formula & symmetry & case & theory & remark & result & expt. \\
\hline
Bi7Ta3O18 & P1 & Ta on Bi's site, site 1a at 0.62 0.8 0.62, in the growth that favours it most & r2SCAN with HSE06 band edges & further charges may be stable & E$_f$(q = +2, E$_F$ = E$_{VBM}$) -3.03 eV; E$_f$(q = 0, E$_F$ = E$_{VBM}$) 3.04 eV & - \\
rock-salt SeZn & - & (110) surface plane, terminated by a half layer of SeZn over SeZn & DFT-r2SCAN & - & surface formation energy 0.33 J/m2 & SeZn (F-43m): surface energy 0.6 J/m² ((110) face, fracture energy, fracture experiments) \\